First-principles data

Crystal  System  Functional  Mean length of the stretching bonds [Å]  Cartesian force constant between the bond's two atoms (along the bond) [eV/Å²]
hydroxylated α-cristobalite SiO2(101) (single silanols, 4.9 OH/nm²)  band of the O-H stretch of OH bonded to Hf and Si (one mode per cell) at the reacting site before the step Hf-O-H* + TiCl4 → Hf-O-TiCl3* + HCl (earlier: HfCl4 binds at O-H and loses Cl as HCl, then H2O replaces the grafted group's Cl with OH, releasing HCl (three times)), 1.6 nm² cell  r2SCAN+rVV10  0.969  46.2